Computed values

We ran r²SCAN+rVV10 on a loss peak (mostly the O-H stretch of weakly hydrogen-bonded OH bonded to Si) in the infrared difference spectrum (after less before, reacting groups only, field normal to the surface, 20 cm-1 line width) of the step O-H* + SiMe3(NMe2) → O-SiMe3* + HNMe2 on α-cristobalite SiO2(101) slab bearing 4.9 single silanols (≡Si-OH) per square nanometer of surface (in-plane cell area of 1.6 nm²) (remark: such values missed their lab check in r2SCAN+rVV10; the product may have lower forms) and found that its harmonic wavenumber is 3697 cm⁻¹.

When the band of the Sn-O stretch of O bonded to Ga, In and Sn (mixed with the In-O stretch of O bonded to Ga, In and Sn; Ga-O stretch of O bonded to Ga, In and Sn; one mode per cell) at the reacting site after the step O-SnMe3* + H2O → O-SnMe2(OH)* + CH4 (earlier: SnMe4 binds at O-H and loses Me as CH4) on a-InGaZnO4 (6.9 OH/nm²) (in-plane cell area of 1.2 nm²) is calculated with rev-vdW-DF2 (remark: such values missed their lab check in r2SCAN+rVV10; one small patch, and a learned potential made the glass; the product may have lower forms), the harmonic wavenumber is 481 cm⁻¹.

We ran rev-vdW-DF2 on the band of the symmetric N-C stretch of CH3 bonded to N (mixed with the rock of CH3 bonded to N; the higher in wavenumber of 2 such; one mode per cell) at the reacting site after the step SiMe2(NMe2)2 → SiMe2(NMe2)* + NMe2* on clean alpha-Al2O3 (0001) (in-plane cell area of 1.4 nm²) (remark: such values missed their lab check in r2SCAN+rVV10; other bonds also changed, which the equation doesn't show; the product may have lower forms) and found that its harmonic wavenumber is 973 cm⁻¹.

When the band of the bend of NH bonded to Ru and Si (mixed with the bend of CH bonded to two C and Ru; the higher in wavenumber of 2 such; one mode per cell) at the reacting site after the step N-H* + RuCp2 → N-Ru(C5H5)* + CpH on β-Si3N4(0001) covered with NH2 (6.0 nm⁻²) and NH (6.0 nm⁻²) (in-plane cell area of 1.5 nm²) is calculated with rev-vdW-DF2 (remark: such values missed their lab check in r2SCAN+rVV10; the product may have lower forms), the harmonic wavenumber is 1004 cm⁻¹.

When the band of the rock of CH3 bonded to N (mixed with the antisymmetric N-C stretch of CH3 bonded to N; the 4th highest in wavenumber of 4 such; one mode per cell) at the reacting site before the step NMe2* → NMe* + CH3* (earlier: NMe2 is adsorbed alone) on clean Mo(110) (in-plane cell area of 1.1 nm²) is calculated with rev-vdW-DF2 (remark: such values missed their lab check in r2SCAN+rVV10), the harmonic wavenumber is 994 cm⁻¹.

We ran rev-vdW-DF2 on the band of the bend of CH bonded to two C and Ru (mixed with the skeletal bend at CH bonded to two C and Ru; the 7th highest in wavenumber of 7 such; 10 modes per cell) at the reacting site after the step RuCp2 → Ru(C5H5)* + C5H5* on Ru(0001) with a (2×2) O adlayer at quarter-monolayer coverage in hcp hollows (in-plane cell area of 1.0 nm²) (remark: such values missed their lab check in r2SCAN+rVV10; another conformer than in r2SCAN+rVV10; the product may have lower forms) and found that its intensity-weighted mean harmonic frequency is 777 cm⁻¹.

When a N interstitial (N_{i}) in diamond (carbon) (charge -1, C2v symmetry, local vibrational mode: the 2nd highest of 2) is calculated with DFT-r2SCAN, the harmonic wavenumber is 1490 cm⁻¹ and the harmonic frequency ω with nitrogen-15 substituted for the defect's nitrogen-14 atom is 1463 cm⁻¹.

We ran DFT-PBEsol on the band of the Si-H stretch of SiH bonded to Ge and two Si (one mode per cell) at the reacting site after the step AsH3(g) → AsH2* + H* (at two bonded surface atoms (bare Ge and bare Ge)) on otherwise H-passivated (110) surface of Si (in-plane cell area of 1.3 nm²) (remark: the product may have lower forms) and found that its harmonic wavenumber is 2077 cm⁻¹.

When the Mn–B complex (Mn_{Ga}–B_{Ga}) in wurtzite gallium nitride (charge -1, C1 symmetry, local vibrational mode: the highest of 7, mainly a stretch of N-B) is calculated with DFT-r2SCAN, the harmonic wavenumber is 812 cm⁻¹, the harmonic local-mode frequency with boron-10 substituted for the defect's boron-11 atom is 834 cm⁻¹ and the harmonic wavenumber after ¹⁴N → ¹⁵N isotope substitution at an N site 1.58 Å from the defect B atom is 807 cm⁻¹.